We ran r2SCAN+D3(BJ) on neutral H$_{i}$ in ScPdCuSn [F-43m] (32-atom cell, from the pure elements) and found that its formation energy is 0.6 eV.
We ran N12 on B20 PtAl [P2$_{1}$3] (remark: doubtful) and found that its density of states within about 0.4 eV of the Fermi level is 0.200 states/eV per atom.
We ran DFT (r2SCAN) on Ge$_{4}$Si$_{9}$C [Cm] and found that its transverse speed of sound in a polycrystal is 4.500 km/s and its elastic Debye temperature is 553.7 K.
We ran v2-sregTM on Sc$_{3}$ZrPd$_{2}$ [P4/mmm] and found that its density of states within about 0.2 eV of the Fermi level is 0.952 states/eV per atom.
When neutral Va$_{Mo}$ in WMoO$_{4}$ [P-6m2] (under +2% of biaxial strain in the (0001) plane, 24-atom cell) is calculated with rev-vdW-DF2, the computed gap between filled and empty levels is 0.000 eV.
We ran hybrid DFT (HSE06) on a neutral Ti-on-Ga antisite (site 3 of 4) in Sc2TiGa9 [P4/mmm] (24-atom cell) and found that its density of states within about 0.4 eV of the Fermi level is 0.356 states/eV per atom.
When a (11-20) thin film of TiRhGe (about 9 Å thick (on the ordered crystal's own axes), with Ir for the outermost Rh) is calculated with DFT (PBEsol), the mean distance to the nearest neighbour is 2.550 Å, the height between the outermost atoms is 6.844 Å and the distance from a replaced site to the nearest atom of the rest of the film is 2.479 Å.
We ran PET-OMat-S+D3(BJ) (machine-learned potential) on a neutral Ta vacancy (site 1 of 2) in TaTe3 [P21/m] (32-atom cell, Ta-rich) and found that its formation energy is 2.1 eV.
We ran N12 on the (100) surface of RhAu3Cu4 [C2/m] (6.0 Å film) (remark: doubtful) and found that its density of states within about 0.2 eV of the Fermi level is 0.403 states/eV per atom.
We ran DFT (r2SCAN) on Sr3Ru4Sn4 [I-43m] and found that its lattice constant a is 8.118 Å.
We ran DFT (PBEsol) on Sr$_{2}$CaAs$_{2}$O$_{8}$ [R-3m] and found that its mean electronic relative permittivity is 3.478, its long-wavelength refractive index (mean over directions) is 1.865 and its birefringence (extraordinary less ordinary index) is 0.018.
We ran r2SCAN+SOC on neutral C$_{i}$ in Ag$_{12}$Zn$_{3}$Ga [P4/mmm] (32-atom cell) (remark: doubtful) and found that its density of states within about 0.4 eV of the Fermi level is 0.253 states/eV per atom.
We ran hybrid DFT (HSE06) on Pt$_{Rh}$ in B2 RhAl (1 in 16) and found that its substitution energy is 0.8 eV.
When the (11-20) facet of CaCuSb [P6$_{3}$/mmc] (8.8 Å film) is calculated with hybrid DFT (HSE06), the computed smallest direct gap is 1.462 eV.
When As substituting for Ir in Nb3Ir [Pm-3n] (1 in 8) is calculated with DFT-LDA, the density of states within about 0.4 eV of the Fermi level is 0.786 states/eV per atom.
We ran hybrid DFT (HSE06) on Se$_{O}$ (site 3 of 3) in Na$_{3}$InP$_{2}$O$_{8}$ [C2/m] (1 in 24) and found that its computed widest gap near the Fermi level is 4.505 eV and its computed gap between filled and empty levels is 4.505 eV.
When a (001) film of Ba3Au2Ge4 (about 9 Å thick (on the ordered crystal's own axes)) is calculated with TM, the computed band gap is 0.0 eV.
We ran MS0 on Ta$_{W}$ (site 5 of 5) in W$_{5}$MoIr$_{5}$Cu [Pm] (1 in 10) (remark: doubtful: it includes the strain energy of another functional's geometry) and found that its substitution energy is -0.5 eV.
When neutral Mn$_{i}$ in TlMnAsI$_{6}$ [P312] (27-atom cell, from the pure elements) is calculated with MACE-MPA-0 (machine-learned potential), the formation energy is 0.1 eV.
We ran DFT (r2SCAN) on Zr$_{2}$CdAu [P2$_{1}$/m] and found that its mean distance from Zr to its 9 nearest neighbours is 3.061 Å.
We ran vdW-DF on scheelite-type LuVO$_{4}$ [I4$_{1}$/a] (remark: doubtful: it includes the strain energy of another functional's geometry) and found that its formation energy is -3.2 eV/atom.
When Ni$_{2}$HfGe$_{2}$ [P4/nmm] is calculated with r2SCAN+rVV10, the volume is 14 Å³/atom.
We ran hybrid DFT (HSE06) on the (010) facet of LaYPd$_{2}$In$_{4}$ [Amm2] (9.1 Å film) (remark: doubtful) and found that its density of states within about 0.2 eV of the Fermi level is 0.395 states/eV per atom.
We ran DFT (r2SCAN) on neutral Va$_{Au}$ (10-fold site) in Au$_{5}$AgSb [P4/mmm] (28-atom cell, from the pure elements) and found that its formation energy is 0.3 eV.